Simulation summary

Compound & Symmetry & Case & expt. & Functional & Remark & Calculated band gap [eV] \\
\hline
AlGaN₂ & R-3m & +2.4% [11-20] uniaxial strain, lateral dimensions fixed & - & HSE06 & - & 3.31 \\
Cd3ZnSe4 & Amm2 & - & - & HSE06 & - & 1.56 \\
InGa3As4 & P-43m & - & In0.25Ga0.75As (alloy, F-43m): band gap 1.18 eV (film, strained on GaAs, optical measurement) & PBEsol0 & - & 1.65 \\
Ti₄C₂SiSn & P-6m2 & - & - & WC & - & 0.00 \\
CdCuAgSiTe₄ & I-4 & - & - & LDA & - & 0.27 \\
As5P3 & P3m1 & - & - & r2SCAN & - & 0.00 \\
GaNiFe₂ inverse Heusler alloy & - & lattice fixed to that of Fe₂NiSi & - & PBEsol & - & 0.00 \\
Li2AgPO4 & I-42m & - & - & HSE06 & - & 3.96 \\
PdRuHf₂ & Fm-3m & - & - & PBEsol & - & 0.00 \\
TlKRb₂I₄ & P2/m & ε_[100] = -1.2%, uniaxial & - & rVV10 & - & 3.19 \\
K₄NaNBr₂ & R-3m & - & - & PBEsol & - & 0.00 \\
LiH₂I & P2₁/m & - & - & HSE06+D3 & doubtful & 5.73 \\